When the etch step (*O)3Si(CH3) + H2O(g) → (*O)3Si(OH) + CH4(g) (H2O replacing CH3) on amorphous SiO2 with 4.1 Si-CH3 per nm² (at the Si that starts bonded to O at 1.62, O at 1.64, O at 1.67 and C at 1.85 Å, whose 1.85 Å bond breaks, 1.45 nm² cell) is calculated with HSE06-D3(BJ)//r2SCAN+rVV10 with a ωB97M-V cluster correction (remark: r2SCAN+rVV10 missed its lab check on barriers; may include the release of crowding strain; one patch of a glass that a learned potential made; one site of one small amorphous model), the activation barrier (from the adsorbed state) is 2.24 eV, the transition-state energy (relative to the separated reactants) is 1.89 eV and the reverse barrier (from the adsorbed products) is 3.31 eV.
We ran rev-vdW-DF2//r2SCAN+rVV10 on the reaction BuSH → SBu* + H* (by S-H scission, opening one of the surface's Si-N bonds; BuSH = butanethiol) on β-Si3N4(0001) with a mixed termination of Si-H at 6.0 nm⁻² and NH at 6.0 nm⁻² (in-plane cell area 1.50 nm²) (remark: r2SCAN+rVV10 missed its lab check on barriers; a lower path may exist) and found that its activation barrier (from the adsorbed state) is 1.83 eV and its transition-state energy (relative to the separated reactants) is 1.31 eV.
When the etch step *HfF2 + HCl(g) → *HfF2-Cl + H (on 1 O) (HCl splitting its H-Cl bond) on fluorinated monoclinic HfO2(001), with 7.6 bridging F per nm² (1.06 nm² slab cell) is calculated with r2SCAN+rVV10 (remark: not checked against measurements; no saddle was found; the surface is metastable, as it has a lower form), the activation barrier (from the start of the path) is 0.00 eV.
When the etch step (*Si)3Si(OH) + HBr(g) → (*Si)3SiBr + H2O(g) (HBr replacing OH) on (111) face of silicon with all top-layer atoms singly terminated by OH (A_cell = 1.15 nm²) is calculated with RPBE//r2SCAN+rVV10 (remark: r2SCAN+rVV10 missed its lab check on barriers; a higher saddle may lie on the way; the saddle covers only a later part of the step), the activation barrier (from the start of the path) is 0.80 eV and the transition-state energy (relative to the separated reactants) is 0.74 eV.
When the reaction H* + H* → H2(g) (recombinative desorption) at the two atoms of one dimer (Si-H and Si-H) on H-covered pseudomorphic Si0.5Ge0.5(001)-2×1 with the in-plane lattice of Si, film strain −2.0% (in-plane supercell area 2.36 nm²) is calculated with rev-vdW-DF2//r2SCAN+rVV10 (remark: r2SCAN+rVV10 missed its lab check on barriers; one random arrangement of the alloy), the activation barrier is 2.48 eV and the reverse barrier (from the adsorbed products) is 0.68 eV.
We ran RPBE//r2SCAN+rVV10 on the reaction Hf(NMe2)4 → Hf(NMe2)3* + NMe2* (Hf(NMe2)4 = tetrakis(dimethylamido)hafnium) on CoSi2(111) terminating in a Si-Co-Si sandwich layer, without adsorbates (in-plane cell area 1.10 nm²) (remark: r2SCAN+rVV10 missed its lab check on barriers; crowded by its periodic images) and found that its activation barrier (from the adsorbed state) is 0.48 eV and its transition-state energy (relative to the separated reactants) is 0.40 eV.
When the reaction H* + H* → H2(g) (recombinative desorption) at two bonded surface atoms (Ge-H and Ge-H) on Ge(110) surface with H termination (in-plane supercell area 1.36 nm²) is calculated with HSE06-D3(BJ)//r2SCAN+rVV10 with a CCSD(T) cluster correction (remark: r2SCAN+rVV10 missed its lab check on barriers), the activation barrier is 2.70 eV and the reverse barrier (from the adsorbed products) is 1.32 eV.
We ran PBE0-D3(BJ) on r2SCAN+rVV10 geometries on the reaction Si-H + HF → Si-F + H2 of one molecule with one Si-H bond in a-Si:H with C_H = 10 at.% (simulation cell: H12Si108) (at one 1.49 Å bond picked as typical, with the attacked Si bonded to 2 H and 2 Si, and the leaving H to 1 Si) (remark: barely checked against measurements; a learned potential made the glass; probably about 0.2 eV too low, to judge by coupled cluster on molecules) and found that its activation barrier (from the molecule's lowest state beside the bond) is 1.08 eV.
When the reaction iPrOH → OiPr* + H* (by O-H scission; iPrOH = isopropanol) on a-Al2O3 slab with 7.2 surface OH per nm² (in-plane cell area 1.11 nm²) is calculated with r2SCAN+rVV10 (remark: this method missed its lab check on barriers; one patch of a glass that a learned potential made; the slab has a lower form), the activation barrier (from the adsorbed state) is 0.58 eV and the transition-state energy (relative to the separated reactants) is -0.66 eV.
We ran HSE06-D3(BJ)//r2SCAN+rVV10 on the etch step (*C)3SiH + H2O(g) → (*C)3Si(OH) + H2(g) (H2O replacing H) on 4H-SiC(0001), with one H on each top Si atom (0.98 nm² cell) (remark: r2SCAN+rVV10 missed its lab check on barriers; on the hexagonally stacked one of this polytype's two terraces) and found that its activation barrier (from the adsorbed state) is 1.66 eV, its transition-state energy (relative to the separated reactants) is 1.54 eV and its reverse barrier (from the adsorbed products) is 2.41 eV.
When the reaction Ru(chd)(CO)3 → C9H7O3Ru* + H* (by C-H scission, on the surface's metal atoms; Ru(chd)(CO)3 = tricarbonyl(1,3-cyclohexadiene)ruthenium) at a full inhibitor layer of butanethiol (bound by BuSH → C4H9S* + ½ H2; 5.6 per nm²) on pristine (100) surface of TiN (in-plane cell area 1.78 nm²) is calculated with optB88-vdW//r2SCAN+rVV10 (remark: not checked against measurements; from a constrained structure, not a true saddle; its electronic state is in doubt; the inhibitors move aside, over an unknown barrier; the reference layer relaxed to a lower form), the activation barrier (from the adsorbed state) is 5.59 eV.
When the ligand transfer F* + TiCl4 → Cl* + TiFCl3, which hands Cl to a top Al atom (originally bonded to 5 F) on five-coordinate site of α-AlF3(01-12) (1.92 nm² slab cell) is calculated with r2SCAN+rVV10 (remark: this method missed its lab check on barriers; a higher saddle may lie on the way; a lower path may exist; the saddle may be that of another motion), the activation barrier (from the adsorbed state) is 1.15 eV, the transition-state energy (relative to the separated reactants) is -0.47 eV and the reverse barrier (from the adsorbed products) is 0.06 eV.
When the etch step *ReCl3 + *Cl → ReCl4(g) (the Re is an adatom, and takes Cl from the terrace) on Re(0001) with its terrace covered by 3.8 Cl per nm² (1.05 nm² slab cell) is calculated with RPBE//r2SCAN+rVV10 (remark: not checked against measurements; a higher saddle may lie on the way; a structure isn't fully relaxed; the path was followed in a higher electronic state), the activation barrier is 0.78 eV and the reverse barrier (from the adsorbed products) is 0.36 eV.
We ran RPBE//r2SCAN+rVV10 on the reaction C3H7O* → C3H6 + O* + H* at a full inhibitor layer of isopropanol (bound by iPrOH → C3H7O* + ½ H2; 3.8 per nm²) on bare Ru(0001) (1.57 nm² cell) (remark: r2SCAN+rVV10 missed its lab check on layers' densities and losses; the saddle may be that of another motion) and found that its activation barrier is 1.05 eV.
We ran r2SCAN+rVV10 on the ligand transfer F* + Ga(CH3)3 → CH3* + GaF(CH3)2, which hands CH3 to a top Ga atom (originally bonded to 3 F and 2 O) on fluorinated β-Ga2O3(010), with 11.6 F per nm² (1.37 nm² cell) (remark: this method missed its lab check on barriers; no saddle was found; the barrier from the intact adsorbed state is unknown; the surface is metastable, as it has a lower form) and found that its activation barrier (from the start of the path) is 0.00 eV.
We ran r2SCAN+rVV10 on the reaction MoO2Cl2 → MoO2Cl2* (between the inhibitors) at a full inhibitor layer of trimethoxy(propyl)silane (bound by Si(nPr)(OMe)3 → SiC5H13O2* + CH2O* + ½ H2; 2.0 per nm²) on Mo (110), bare (in-plane cell area 1.54 nm²) (remark: not checked against measurements; the adsorbed precursor is ionized, so this holds only at about one per cell; the top may be a constrained point on the way into the layer) and found that its activation barrier (from the adsorbed state) is 0.04 eV.
When the reaction MoO2Cl2 → MoO2Cl* + Cl* (dissociative adsorption) on bare rutile TiO2(110) (in-plane supercell area 1.15 nm²) is calculated with r2SCAN+rVV10 (remark: this method missed its lab check on barriers; no saddle was found; sensitive to the slab's thickness; the barrier from the intact adsorbed state is unknown), the activation barrier (from the start of the path) is 0.00 eV.
We ran rev-vdW-DF2//r2SCAN+rVV10 on the reaction benzotriazole → C6H5N3* (with its ring open) on W (110), bare (in-plane cell area 1.13 nm²) (remark: r2SCAN+rVV10 missed its lab check on barriers) and found that its activation barrier (from the adsorbed state) is 0.08 eV and its transition-state energy (relative to the separated reactants) is -3.66 eV.